Simulation summary

Ge(001)-(2×1) surface terminated with hydrogen except at the reaction site, band of the bend of GeH bonded to two Ge (the lower in wavenumber of 2 such; one mode per cell) at the reacting site after the step GeH3* → GeH* + H2(g) (at the two atoms of one dimer (Ge-GeH3 and Ge-H)), 2.6 nm² surface cell
functional: r2SCAN+rVV10
remark: not checked against measurements; this method's intensities are noisy on Si and Ge, and weak ones by twofold or more; the product may have lower forms
infrared intensity (per cell, field normal to the surface): 0.0 km/mol

β-Si3N4(0001) with NH2 and NH coverages of 6.0 and 6.0 nm⁻², band of the symmetric N-H stretch of hydrogen-bonded NH2 bonded to Si (one mode per cell) at the reacting site after the step N-H* + HfCp(NMe2)3 → N-Hf(C5H5)(NMe2)2* + HNMe2, 1.5 nm² surface cell
functional: rev-vdW-DF2
remark: not checked against measurements; the product may have lower forms
infrared intensity (per cell, field normal to the surface): 34 km/mol

OH-terminated α-Al2O3(0001) with 15.3 bridging OH nm⁻², band of the O-H stretch of hydrogen-bonded OH bonded to two Al (2 modes per cell) at the reacting site before the step O-H* + MoCl5 → O-MoCl4* + HCl, 1.4 nm² surface cell
functional: PBEsol
remark: not checked against measurements
infrared intensity (per cell, field normal to the surface): 0.4 km/mol

hydroxylated m-HfO2(-111) with 2.3 terminal and 2.3 bridging OH groups per nm², band of the torsion of OH bonded to Hf (mixed with the motion of the slab's own bonds; one mode per cell) at the reacting site before the step O-H* + WF6 → O-WF5* + HF, 1.3 nm² surface cell
functional: rev-vdW-DF2
remark: not checked against measurements; less sure, as it couples to atoms that were held
infrared intensity (per cell, field normal to the surface): 17 km/mol

low-cristobalite SiO2(101) (single-silanol coverage: 4.9 nm⁻²), band of the Si-O stretch of OH bonded to Si (mixed with the bend of OH bonded to Si; motion of the slab's own bonds; 3 modes per cell) at the reacting site before the step O-H* + Mo(NtBu)2(NMe2)2 → O-Mo(NtBu)2(NMe2)* + HNMe2, 1.6 nm² surface cell
functional: PBEsol
remark: not checked against measurements
infrared intensity (per cell, field normal to the surface): 200 km/mol

hydrogen-terminated Si0.5Ge0.5(100) (2×1 reconstruction, one hydrogen atom at each end of every dimer), band of the antisymmetric N-C stretch of CH3 bonded to N (mixed with the skeletal bend at Hf bonded to three N and Si; rock of CH3 bonded to N; 3 modes per cell) at the reacting site after the step Si-H* + Hf(NMe2)4 → Si-Hf(NMe2)3* + HNMe2, 1.2 nm² surface cell
functional: PBEsol
remark: not checked against measurements; one random arrangement of the alloy; the product may have lower forms; rough, from few k-points
infrared intensity (per cell, summed over both in-plane directions): 100 km/mol

fully passivated Si(100)-2×1 with one NH2 on each dimer atom along one side of the row and one H on each along the other, band of the rock of NH2 bonded to Si (4 modes per cell) at the reacting site before the step N-H* + HfCl4 → N-HfCl3* + HCl, 1.2 nm² surface cell
functional: rev-vdW-DF2
remark: not checked against measurements
infrared intensity (per cell, field normal to the surface): 0.4 km/mol

(111)-oriented bixbyite In2O3 with a hydroxylated surface (bridging OH: 3.4 nm⁻²), band of the Mo-Cl stretch of Cl bonded to Mo (mixed with the skeletal bend at Mo bonded to Cl and three O; one mode per cell) at the reacting site after the step O-H* + MoO2Cl2 → O-MoO2Cl* + HCl, 1.8 nm² surface cell
functional: PBEsol
remark: not checked against measurements; noisy force constants; the product may have lower forms
infrared intensity (per cell, field normal to the surface): 58 km/mol

diamond C(111):H surface (one H per top-layer C), band of the symmetric Hf-Cl stretch of Cl bonded to Hf (one mode per cell) at the reacting site after the step C-H* + HfCl4 → C-HfCl3* + HCl, 0.9 nm² surface cell
functional: PBEsol
remark: not checked against measurements; the product may have lower forms; less sure, as it couples to atoms that were held; rough, from few k-points
infrared intensity (per cell, summed over both in-plane directions): 1.0 km/mol

clean (0001) surface of ruthenium, band of the B-Cl stretch of Cl bonded to B and Ru (mixed with the Ru-B stretch of B bonded to two Cl and three Ru; one mode per cell) at the reacting site after the step BCl3 → BCl2* + Cl*, 1.0 nm² surface cell
functional: PBEsol
remark: not checked against measurements; the product may have lower forms
infrared intensity (per cell, field normal to the surface): 26 km/mol

(0001) face of 4H-SiC with each surface silicon capped by a single hydrogen atom, band of the symmetric C-H stretch of CH3 bonded to Si (3 modes per cell) at the reacting site after the step Si-H* + SiMe3(NMe2) → Si-SiMe3* + HNMe2, 1.0 nm² surface cell
functional: r2SCAN+rVV10
remark: not checked against measurements; the product may have lower forms
infrared intensity (per cell, field normal to the surface): 18 km/mol

AlN(10-10) surface with each top-layer Al capped by one NH2 and each top-layer N by one H, band of the Al-N stretch of NH2 bonded to Al (mixed with the rock of NH2 bonded to Al; motion of the slab's own bonds; the higher in wavenumber of 2 such; one mode per cell) at the reacting site before the step N-H* + MoO2Cl2 → N-MoO2Cl* + HCl, 0.9 nm² surface cell
functional: rev-vdW-DF2
remark: not checked against measurements
infrared intensity (per cell, field normal to the surface): 2.8 km/mol